Computed values

formula & symmetry & functional & electron band mass [m0] \\
\hline
BaSr2Sn3O9 & P-3m1 & DFT-LDA & 0.21 \\